Computed values

compound; space group; functional; average of the 11 shortest interatomic distances from the Pt site [Å]
PtAuIn3; P2/m; r²SCAN; 2.977